Calculated properties

Formula, Symmetry, Functional, Remark, Hole mass (harmonic mean over directions) [m_e]
Cs4CdSc2Cl12, R-3m, DFT-PBEsol, doubtful, 1.700